Calculated properties

With r2SCAN meta-GGA, we obtain for the neutral point defect V$_{\mathrm{N}}$ in N$_{6}$TiZr$_{5}$ in C2/m a ΔM$_{tot}$ per vacancy of 0.00 μ_B. Calculations on the neutral point defect V$_{\mathrm{N}}$ in AlGa$_{2}$N$_{3}$ in Imm2 with r2SCAN meta-GGA yield a ΔM$_{tot}$ per vacancy of 1 μ_B. Calculations on a neutral N vacancy in Sc3ZrN3 in I-43m with r2SCAN meta-GGA yield a ΔM$_{tot}$ per vacancy of 0.00 μ_B. Calculations on the neutral point defect V$_{\mathrm{Ti}}$ in Cu$_{2}$RhTi in I4/mmm with r2SCAN meta-GGA yield a ΔM$_{tot}$ per vacancy of 0.00 μ_B. With r2SCAN meta-GGA, we obtain for a neutral Ag vacancy in Mg3Ag6Ga in P21/m a ΔM$_{tot}$ per vacancy of 0.00 μ_B. Calculations on the neutral point defect V$_{\mathrm{N}}$ in N$_{3}$TiZr$_{2}$ in Immm with r2SCAN meta-GGA yield a ΔM$_{tot}$ per vacancy of 0.00 μ_B. Calculations on the neutral point defect V$_{\mathrm{Mg}}$ in CdMg$_{2}$Te$_{3}$ in Cc with r²SCAN+rVV10 yield a ΔM$_{tot}$ per vacancy of 0.00 μ_B. With r2SCAN meta-GGA, we obtain for the neutral point defect Vac$_{\mathrm{O}}$ in zircon O$_{4}$ScV a ΔM$_{tot}$ per vacancy of 0.00 μ_B. Calculations on the neutral point defect V$_{\mathrm{Fe}}$ in FePd$_{7}$ in I4/mmm with r2SCAN meta-GGA yield a ΔM$_{tot}$ per vacancy of -3.21 μ_B. With r2SCAN meta-GGA, we obtain for the neutral point defect V$_{\mathrm{N}}$ in AlHf$_{2}$N MAX phase in P6$_{3}$/mmc a ΔM$_{tot}$ per vacancy of 0.00 μ_B. With HSE06 hybrid DFT, we obtain for the neutral point defect V$_{\mathrm{S}}$ in CdCsLaS$_{3}$ in Cmcm a ΔM$_{tot}$ per vacancy of 0.00 μ_B. With r2SCAN meta-GGA, we obtain for the neutral point defect V$_{\mathrm{Cu}}$ in CdCu$_{2}$In$_{2}$Se$_{5}$ in Cm a ΔM$_{tot}$ per vacancy of 0.00 μ_B. Calculations on a neutral N vacancy in Hf12TiN7 in R-3 with r2SCAN meta-GGA yield a ΔM$_{tot}$ per vacancy of 0.00 μ_B. With r2SCAN meta-GGA, we obtain for the neutral point defect V$_{\mathrm{Al}}$ in AlMgPt$_{2}$ in P4/mmm a ΔM$_{tot}$ per vacancy of 0.00 μ_B. With r2SCAN meta-GGA, we obtain for the neutral point defect Vac$_{\mathrm{Ta}}$ in I$_{6}$TaV in P$\bar{3}$1m a ΔM$_{tot}$ per vacancy of 0.37 μ_B. With r²SCAN0, we obtain for the neutral point defect V$_{\mathrm{O}}$ in O$_{4}$SiZr in I4$_{1}$/amd a ΔM$_{tot}$ per vacancy of 0.00 μ_B.